DFT results

## Mg5Pd4In4 [P-1], neutral Mg-on-In antisite, 26-atom cell, from the pure elements
DFT (r2SCAN) results
remark: doubtful
E_f: -0.24 eV

## Ba2Ga3Al4Ge [P-4m2], neutral Ga vacancy (4-fold site), 40-atom cell, from the pure elements
BEEF-vdW results
remark: doubtful: it includes the strain energy of another functional's geometry
E_f: 1.14 eV

## In2GaAl5N8 [Cm], neutral N vacancy (site 3 of 8), 32-atom cell, from the pure elements
r²SCAN+D3(BJ) results
remark: doubtful: it includes the strain energy of another functional's geometry
E_f: 4.91 eV

## Zn3Cd5Se8 [Cm, monoclinic], neutral native zinc interstitial, 32-atom cell, μi = μi(pure element)
PET-OMAD-S+D3(BJ) (machine-learned potential) results
E_f: 1.63 eV

## Cd3MgO4 [Cmmm, orthorhombic], neutral cadmium monovacancy (site 1 of 2), 32-atom cell, μi = μi(pure element)
DFT (LDA) results
remark: doubtful: it includes the strain energy of another functional's geometry
E_f: 3.38 eV

## Co2NbTe3 [P2_1/m, monoclinic], neutral tellurium monovacancy (next to 3 Co and 2 Nb), 24-atom cell, μi = μi(pure element)
rVV10 results
E_f: 2.33 eV

## Al5Cu2 [R-3m, rhombohedral], neutral antisite aluminum on the copper sublattice, 49-atom supercell, Al-rich conditions
hybrid DFT (HSE06) results
remark: doubtful: it includes the strain energy of another functional's geometry
E_f: 0.17 eV

## Pt2Ru3La8 [P-1, triclinic], neutral ruthenium monovacancy (6-fold site), 26-atom cell, μi = μi(pure element)
DFT-PBEsol results
E_f: 0.38 eV

## Al9Ag2Ca3 [C2/m, monoclinic], neutral calcium monovacancy (12-fold site), 28-atom cell, μi = μi(pure element)
hybrid DFT (HSE06) results
remark: doubtful: it includes the strain energy of another functional's geometry
E_f: 2.70 eV

## Al2InBP4 [Pm, monoclinic], neutral phosphorus monovacancy (site 4 of 4), 32-atom cell, μi = μi(pure element)
DFT-PBEsol results
E_f: 1.81 eV

## ZrBi2CaO6 [R3, rhombohedral], neutral native oxygen interstitial, 30-atom cell, μi = μi(pure element)
DFT-PBEsol results
E_f: 0.56 eV

## In4Ga3Te6Se [P-1], neutral Te vacancy (next to 2 Ga and 4 In), 28-atom cell, from the pure elements
DFT-PBEsol results
E_f: 1.10 eV

## Al2MoW [P4mm, tetragonal], neutral molybdenum monovacancy, 32-atom cell, μi = μi(pure element)
DFT (r2SCAN) results
E_f: 3.24 eV

## Zr3YN4 [Pm-3m, cubic], neutral yttrium monovacancy, 32-atom cell, μi = μi(pure element)
DFT-PBEsol results
remark: doubtful
E_f: 4.17 eV

## Rh14FeV [P4/mmm, tetragonal], neutral rhodium monovacancy (site 4 of 5), 32-atom cell, μi = μi(pure element)
DFT-PBEsol results
E_f: 2.35 eV

## defect stannite zinc gallium selenide [I-42m, tetragonal], neutral native gallium interstitial, 35-atom cell, μi = μi(pure element)
PET-OMat-S+D3(BJ) (machine-learned potential) results
E_f: 2.04 eV

## Al5RuTi [P4/mmm, tetragonal], neutral titanium monovacancy, 28-atom cell, μi = μi(pure element)
hybrid DFT (HSE06) results
remark: doubtful: it includes the strain energy of another functional's geometry
E_f: 1.69 eV

## Al5GaFe10 [C2, monoclinic], neutral antisite iron on the aluminum sublattice (next to 10 Fe), 32-atom cell, μi = μi(pure element)
r²SCAN+rVV10 results
remark: doubtful: it includes the strain energy of another functional's geometry
E_f: 0.56 eV

## Zn6S2SeTe3 [Cm], neutral S interstitial, 36-atom cell, from the pure elements
DFT-PBEsol results
E_f: 0.73 eV

## GaPtBa [P2_13, cubic], neutral gallium monovacancy, 24-atom cell, μi = μi(pure element)
DFT (r2SCAN) results
remark: doubtful: it includes the strain energy of another functional's geometry
E_f: 2.18 eV

## AlB6P5As2 [Cm, monoclinic], neutral arsenic monovacancy (next to 1 B), 42-atom cell, μi = μi(pure element)
r²SCAN-L results
remark: doubtful: it includes the strain energy of another functional's geometry
E_f: -1.66 eV

## W2Nb2S7Te [P3m1, trigonal], neutral antisite tellurium on the sulfur sublattice (site 1 of 7), 36-atom cell, μi = μi(pure element)
r²SCAN+D3(BJ) results
E_f: 1.49 eV

## InIr4Se8 [I-4m2, tetragonal], neutral antisite indium on the selenium sublattice (3-fold site), 26-atom cell, μi = μi(pure element)
SevenNet-l3i5 (machine-learned potential) results
E_f: 0.74 eV

## Cd5S4Se [I-4, tetragonal], neutral cadmium monovacancy (next to 4 S), 30-atom cell, μi = μi(pure element)
r²SCAN+D3(BJ) results
E_f: 4.61 eV